First-principles data

[HSE06 (relaxed in HSE06)] fluorine-on-oxygen substitutional defect in amorphous indium-gallium-zinc oxide (In:Ga:Zn molar ratio of 5:1:3), nearest neighbors of the original O atom: Ga (1.92 Å), Zn (2.14 Å), In (2.26 Å), In (2.28 Å) (remark: a learned potential made the glass; not checked against measurements; one site in one model): ΔE_rxn of O vacancy filling (½F2 reference, charge 0 → +1, EF = EC, negative when favored) = -4.91 eV
[r2SCAN+rVV10] unsupported (101) nanosheet comprising 12 cationic layers of m-HfO2 (P21/c), bare surfaces (remark: not checked against measurements): layer-averaged cation Bader charge (cation layer 1 from the surface, mean of top and bottom) = 2.55 e, layer-averaged cation Bader charge (cation layer 2 from the surface, mean of top and bottom) = 2.64 e, layer-averaged cation Bader charge (cation layer 3 from the surface, mean of top and bottom) = 2.65 e, layer-averaged cation Bader charge (cation layer 4 from the surface, mean of top and bottom) = 2.65 e, layer-averaged cation Bader charge (cation layer 5 from the surface, mean of top and bottom) = 2.65 e, layer-averaged cation Bader charge (cation layer 6 from the surface, mean of top and bottom) = 2.65 e